Computed values

monoclinic CaZn2S3 (C2/m, #12) by HSE12 (remark: without LO-TO splitting) → maximum zone-center phonon frequency (no LO-TO splitting) 312 cm⁻¹
tetragonal CdZnTiSe4 (I-4, #82) by PET-OMat-S (machine-learned potential) (remark: without LO-TO splitting) → maximum zone-center phonon frequency (no LO-TO splitting) 320 cm⁻¹
Rb3ClBr2 (P-3m1) by MACE-MPA-0+D3(BJ) (machine-learned potential) (remark: without LO-TO splitting) → maximum zone-center phonon frequency (no LO-TO splitting) 146 cm⁻¹
CaPb2S3 (I4/mmm) by GGA-PBEsol (remark: without LO-TO splitting) → maximum zone-center phonon frequency (no LO-TO splitting) 224 cm⁻¹
orthorhombic Mg2Hg3Se4Te (Imm2, #44) by MACE-MPA-0 (machine-learned potential) (remark: without LO-TO splitting) → maximum zone-center phonon frequency (no LO-TO splitting) 264 cm⁻¹
hexagonal PuCl3 (P6_3/mmc, #194) by SevenNet-l3i5 (machine-learned potential) (remark: without LO-TO splitting) → maximum zone-center phonon frequency (no LO-TO splitting) 275 cm⁻¹
monoclinic C10H6Tl2F4N4 (C2/m, #12), under an applied pressure of 1 GPa by r2SCAN+D3(BJ) (remark: without LO-TO splitting) → maximum zone-center phonon frequency (no LO-TO splitting) 3303 cm⁻¹
tetragonal Mn4CoPtNi4 (P4/m, #83) by DFT-LDA (remark: not the ground state; doubtful; without LO-TO splitting) → maximum zone-center phonon frequency (no LO-TO splitting) 288 cm⁻¹